Simulation summary

We ran DFT (r2SCAN) on the S_O–H_i complex in monoclinic hafnium dioxide (charge +3, at a 3-fold site of O, C1 symmetry, atom: the defect's H, with 1 O and 1 Hf as neighbours) and found that its O–H–Hf bond angle is 69 °, its H···A distance (A = nearest acceptor faced by O–H, here O) is 1.89 Å, its R(O···O) to the nearest acceptor faced by the O–H group is 2.57 Å and its donor–hydrogen–acceptor angle for O–H and the nearest acceptor it faces (O) is 124 °.